Computed values

Within hybrid DFT (HSE06), Y on Si's site in β-Si3N4 (P63/m) (charge +1, spin 1, about Cs symmetry, nucleus: N with 3 Si at 1.73 to 1.75 Å, 2.59 Å from the atom with the most spin) is found to have a ¹⁴N principal hyperfine coupling constant (smallest in magnitude) of 2.81 MHz, an intermediate-magnitude principal value of the ¹⁴N hyperfine tensor of 2.88 MHz, a largest-magnitude principal value of the ¹⁴N hyperfine tensor of 12.3 MHz and a core-polarization correction to the ¹⁴N Fermi-contact hyperfine coupling of -3.02 MHz.